First-principles data

| compound | symmetry | theory | bulk modulus B [GPa] |
|---|---|---|---|
| ZnSiAs2 | R3m | DFT-r2SCAN | 70 |